With r2SCAN meta-GGA, we obtain for the (001) surface of YCuS2 (P212121) (12.4 Å film) a surface energy of 0.61 J/m2.

Calculations on the (1 1 1) surface of vacancy-ordered double perovskite SnCs$_2$Br$_6$ (18.7 Å slab) with r2SCAN meta-GGA yield a surface energy of 0.08 J/m2.

With MACE-MPA-0 (machine-learned potential), we obtain for the (1 1 0) surface of tetragonal ordered Sr$_{1.5}$Ca$_{0.5}$Zn (P4mm) (10.9 Å slab) a surface energy of 0.41 J/m2.

Calculations on the (11-20) surface of trigonal ScY$_2$N$_3$ (P-3m1) (5.0 Å slab) with GGA-PBEsol yield a surface energy of 2.71 J/m2.

Calculations on the (10-10) surface of rhombohedral ordered W$_{1.5}$Mo$_{1.5}$Al (R32) (6.0 Å slab) with PET-MAD-S 1.6 (machine-learned potential) yield a surface energy of 3.16 J/m2.

With r2SCAN meta-GGA, we obtain for the (010) surface of GeSiN2O (Cc) (5.6 Å film) a surface energy of 2.00 J/m2.

With DFT-LDA, we obtain for the (11-20) surface of rhombohedral ZnYAsO (R-3m) (5.9 Å slab) (remark: doubtful: it includes the strain energy of another functional's geometry) a surface energy of 1.11 J/m2.

Calculations on the (11-20) surface of YScCu2O4 (P-3m1) (5.0 Å film) with GGA-PBEsol yield a surface energy of 1.07 J/m2.

Calculations on the (1 0 0) surface of orthorhombic AlCu$_3$Ti$_2$ (Cmmm) (6.2 Å slab) with BEEF-vdW (remark: doubtful: it includes the strain energy of another functional's geometry) yield a surface energy of 1.65 J/m2.

With HSEsol, we obtain for the (110) surface of V3Rh2Pt (P4/mmm) (5.7 Å film) (remark: doubtful: it includes the strain energy of another functional's geometry) a surface energy of 3.03 J/m2.

With GGA-PBEsol, we obtain for the (110) surface of Pt3PdNi4 (P4mm) (5.7 Å film) a surface energy of 2.37 J/m2.

Calculations on the (0 0 1) surface of monoclinic Al$_3$Y$_2$Si$_2$ (C2/m) (12.9 Å slab) with GGA-PBEsol yield a surface energy of 1.38 J/m2.

Calculations on the (0 0 1) surface of tetragonal ordered Ge$_{0.5}$Si$_{0.5}$O$_2$ (P-42$_1$m) (5.6 Å slab) with revTPSS (remark: doubtful: it includes the strain energy of another functional's geometry) yield a surface energy of 1.21 J/m2.

Calculations on the (10-11) surface of trigonal SnPd$_6$La$_2$ (P-3m1) (3.9 Å slab) with r2SCAN+D3(BJ)-ATM yield a surface energy of 1.32 J/m2.

With MACE-MPA-0 (machine-learned potential), we obtain for the (1 0 0) surface of orthorhombic perovskite OsNaO$_3$ (5.4 Å slab) a surface energy of 0.93 J/m2.

Calculations on the (10-11) surface of trigonal HfCu$_2$P$_2$ (P-3m1) (8.6 Å slab) with vdW-DF2 (remark: doubtful: it includes the strain energy of another functional's geometry) yield a surface energy of 1.46 J/m2.

Calculations on the (0 1 0) surface of monoclinic Ga$_2$MnO$_4$ (C2/m) (6.0 Å slab) with SevenNet-l3i5 (machine-learned potential) (remark: not the ground state) yield a surface energy of 0.78 J/m2.

Calculations on the (110) surface of YScIrZn (F-43m) (7.1 Å film) with r2SCAN meta-GGA yield a surface energy of 1.27 J/m2.

With MS0, we obtain for the (11-20) surface of trigonal In$_2$Mg$_7$ (P-31m) (11.0 Å slab) (remark: doubtful: it includes the strain energy of another functional's geometry) a surface energy of 0.70 J/m2.

Calculations on the (1 0 0) surface of monoclinic Al$_6$PAs$_5$ (C2) (6.0 Å slab) with HSE06 hybrid DFT yield a surface energy of 0.88 J/m2.

Calculations on the (1 0 0) surface of monoclinic Tl$_5$LaTe$_4$ (C2/m) (9.9 Å slab) with MACE-MPA-0 (machine-learned potential) yield a surface energy of 0.06 J/m2.

Calculations on the (1 1 0) surface of tetragonal Ag$_2$YBa (P4/mmm) (8.0 Å slab) with r2SCAN meta-GGA yield a surface energy of 0.68 J/m2.

With mBEEF, we obtain for the (1 0 0) surface of tetragonal Mg$_2$Si (P4/nmm) (8.3 Å slab) (remark: doubtful: it includes the strain energy of another functional's geometry) a surface energy of 0.71 J/m2.

Calculations on the (11-20) surface of CsHgInCl6 (P312) (6.8 Å film) with HISS (remark: doubtful: it includes the strain energy of another functional's geometry) yield a surface energy of 0.06 J/m2.